Computed values

Calculations on a two-dimensional (2D) nanosheet of Cd2AsBr (uniaxially strained in-plane by +2.4%, normal to a shortest lattice vector, remaining dimensions unchanged) with DFT-PBEsol yield a work function of 4.77 eV.
With DFT-PBEsol, we obtain for a two-dimensional (2D) nanosheet of HfTiSe2Te2 (+1% in-plane biaxial strain) (remark: doubtful) a work function of 4.96 eV.
With DFT-PBEsol, we obtain for a two-dimensional (2D) nanosheet of NbW2S6 (+1% in-plane biaxial strain) a work function of 5.81 eV.
With DFT-PBE, we obtain for a sheet of VSe2 a work function of 5.01 eV.